[DFT (r2SCAN)] CdZn5S6 [R3], neutral H interstitial, 24-atom cell, from the pure elements: formation energy = 2.26 eV
[SCAN+rVV10] BaMgAl₂Si [Imm2], (1 0 0) facet, film thickness 9.0 Å (remark: doubtful: it includes the strain energy of another functional's geometry): surface energy = 0.83 J/m2